crystal	symmetry	method	density of states within about 0.4 eV of the Fermi level [states/eV per atom]
W2TiMoS8	#156	HSE12s	0.089